Computed values

compound	symmetry	functional	result
monoclinic Tl<sub>2</sub>AuF<sub>8</sub> (thallium gold fluoride)	C2/m	r2SCAN	electron DOS mass m<sub>de</sub> 0.43 m0; 300 K effective density of conduction-band states N<sub>C</sub> 7.1e+18 cm^-3; spacing of the two lowest conduction bands in the spin channel of the CBM 1.27 eV; hole mass 27 m0; density-of-states mass m<sub>d</sub>* for holes 16 m0; hole effective density of states (Nv) at 300 K 1.7e+21 cm^-3
βII-dilithium manganese silicate	-	r²SCAN+U	electron DOS mass m<sub>de</sub> 0.50 m0; 300 K effective density of conduction-band states N<sub>C</sub> 8.9e+18 cm^-3; spacing of the two lowest conduction bands in the spin channel of the CBM 1.27 eV; hole mass 21 m0; density-of-states mass m<sub>d</sub>* for holes 20 m0; hole effective density of states (Nv) at 300 K 2.2e+21 cm^-3
orthorhombic CsBe<sub>2</sub>PH<sub>2</sub>	Cmcm	r2SCAN	electron DOS mass m<sub>de</sub> 0.54 m0; 300 K effective density of conduction-band states N<sub>C</sub> 9.9e+18 cm^-3; energy separation between the two lowest conduction bands 0.82 eV; hole mass 1.5 m0; density-of-states mass m<sub>d</sub>* for holes 2.7 m0; hole effective density of states (Nv) at 300 K 1.1e+20 cm^-3
monoclinic ZnCoF<sub>4</sub> (zinc cobalt fluoride)	P2<sub>1</sub>/c	r²SCAN+U	electron DOS mass m<sub>de</sub> 0.49 m0; 300 K effective density of conduction-band states N<sub>C</sub> 8.5e+18 cm^-3; spacing of the two lowest conduction bands in the spin channel of the CBM 0.22 eV; hole mass 18 m0; density-of-states mass m<sub>d</sub>* for holes 19 m0; hole effective density of states (Nv) at 300 K 2.1e+21 cm^-3
orthorhombic La<sub>2</sub>Th<sub>2</sub>S<sub>7</sub> (lanthanum thorium sulfide)	Imm2	r2SCAN	electron DOS mass m<sub>de</sub> 0.61 m0; 300 K effective density of conduction-band states N<sub>C</sub> 1.2e+19 cm^-3; energy separation between the two lowest conduction bands 1.01 eV; hole mass 0.65 m0; density-of-states mass m<sub>d</sub>* for holes 0.85 m0; hole effective density of states (Nv) at 300 K 2e+19 cm^-3
tetragonal BaCaLaBiO<sub>6</sub>	P4<sub>2</sub>/nnm	r2SCAN	electron DOS mass m<sub>de</sub> 0.94 m0; 300 K effective density of conduction-band states N<sub>C</sub> 2.3e+19 cm^-3; energy separation between the two lowest conduction bands 0.00 eV; hole mass 3.5 m0; density-of-states mass m<sub>d</sub>* for holes 6.5 m0; hole effective density of states (Nv) at 300 K 4.1e+20 cm^-3
Tl2CaBr8	C2/m	r²SCAN+rVV10	electron DOS mass m<sub>de</sub> 0.43 m0; 300 K effective density of conduction-band states N<sub>C</sub> 7.1e+18 cm^-3; energy separation between the two lowest conduction bands 0.42 eV; hole mass 1.9 m0; density-of-states mass m<sub>d</sub>* for holes 3.5 m0; hole effective density of states (Nv) at 300 K 1.6e+20 cm^-3
Nd(OH)3	P63/m	r2SCAN	electron DOS mass m<sub>de</sub> 0.59 m0; 300 K effective density of conduction-band states N<sub>C</sub> 1.1e+19 cm^-3; energy separation between the two lowest conduction bands 1.57 eV; hole mass 1.4 m0; density-of-states mass m<sub>d</sub>* for holes 1.5 m0; hole effective density of states (Nv) at 300 K 4.6e+19 cm^-3
trigonal CsBiZnF<sub>6</sub> (cesium bismuth zinc fluoride)	P-31c	r2SCAN	electron DOS mass m<sub>de</sub> 1.1 m0; 300 K effective density of conduction-band states N<sub>C</sub> 2.8e+19 cm^-3; energy separation between the two lowest conduction bands 0.18 eV; hole mass 8.7 m0; density-of-states mass m<sub>d</sub>* for holes 20 m0; hole effective density of states (Nv) at 300 K 2.2e+21 cm^-3
monoclinic aluminum(III) oxide	P2<sub>1</sub>/m	r2SCAN	electron DOS mass m<sub>de</sub> 0.49 m0; 300 K effective density of conduction-band states N<sub>C</sub> 8.7e+18 cm^-3; energy separation between the two lowest conduction bands 0.83 eV; hole mass 16 m0; density-of-states mass m<sub>d</sub>* for holes 14 m0; hole effective density of states (Nv) at 300 K 1.4e+21 cm^-3
monoclinic LiCe<sub>2</sub>Ag<sub>3</sub>S<sub>6</sub> (lithium cerium silver sulfide)	C2/m	r2SCAN	electron DOS mass m<sub>de</sub> 37 m0; 300 K effective density of conduction-band states N<sub>C</sub> 5.6e+21 cm^-3; energy separation between the two lowest conduction bands 0.00 eV; hole mass 0.95 m0; density-of-states mass m<sub>d</sub>* for holes 2.5 m0; hole effective density of states (Nv) at 300 K 1e+20 cm^-3
RbNpTaO6	Imma	r2SCAN	electron DOS mass m<sub>de</sub> 3.6 m0; 300 K effective density of conduction-band states N<sub>C</sub> 1.7e+20 cm^-3; spacing of the two lowest conduction bands in the spin channel of the CBM 0.00 eV; density-of-states mass m<sub>d</sub>* for holes 39 m0; hole effective density of states (Nv) at 300 K 6.1e+21 cm^-3; splitting between the top valence band and the next same-spin band 0.00 eV